Calculated properties

Rb2PtO2 (space group Immm, #71) by DFT-PBE => volumetric mass density 6.96 g cm⁻³, energy relative to the most stable decomposition products 72 meV/atom, cohesive energy 3.63 eV per atom
rock-salt VN (space group Fm-3m) by DFT-r2SCAN => volumetric mass density 6.05 g cm⁻³, energy relative to the most stable decomposition products 132 meV/atom, cohesive energy 5.95 eV per atom, total density of states (TDOS) at EF 0.80 per eV per atom; vs experiment: density 6.13 g/cm³ (298 K), cohesive energy 6.24 eV per atom (cubic, atomization enthalpy at 298 K, thermochemical cycle)
TaTeCl (space group P31m, #157) by r2SCAN+rVV10 => volumetric mass density 7.48 g cm⁻³, energy relative to the most stable decomposition products 204 meV/atom, cohesive energy 4.81 eV per atom
Mg3NbB6 (space group R3m, #160) by DFT-r2SCAN => volumetric mass density 3.60 g cm⁻³, cohesive energy 5.22 eV per atom, total density of states (TDOS) at EF 0.22 per eV per atom
LuIr2 (space group Fd-3m) by DFT-PBE => volumetric mass density 17.51 g cm⁻³, cohesive energy 7.07 eV per atom, total density of states (TDOS) at EF 0.59 per eV per atom
Li3Mn2Ga3O8 (space group Pm, #6) by r2SCAN+U => volumetric mass density 4.31 g cm⁻³, energy relative to the most stable decomposition products 43 meV/atom
Sr2V3O8(OH) (space group P21/m, #11) by r2SCAN+U => volumetric mass density 4.15 g cm⁻³, energy relative to the most stable decomposition products -27 meV/atom
CaAl2Se4 (space group I422) by r2SCAN+rVV10 => volumetric mass density 3.91 g cm⁻³, cohesive energy 4.30 eV per atom
UNiAs (space group P63/mmc, #194) by DFT-r2SCAN => volumetric mass density 11.06 g cm⁻³, energy relative to the most stable decomposition products -1 meV/atom, cohesive energy 5.14 eV per atom, total density of states (TDOS) at EF 0.98 per eV per atom
Cs18Cu7O8Te5 (space group P1, #1) by DFT-r2SCAN => volumetric mass density 4.21 g cm⁻³, energy relative to the most stable decomposition products 32 meV/atom, cohesive energy 3.06 eV per atom, total density of states (TDOS) at EF 0.30 per eV per atom
MnOF2·2H2O (space group C2/m, #12) by r2SCAN+rVV10 => volumetric mass density 3.01 g cm⁻³, cohesive energy 3.92 eV per atom
CaB2O4 (space group P21, #4) by DFT-r2SCAN => volumetric mass density 3.32 g cm⁻³, energy relative to the most stable decomposition products 43 meV/atom, cohesive energy 6.58 eV per atom; vs experiment: CaB2O4 (calciborite, Pccn): density 2.885 g/cm³ (X-ray density)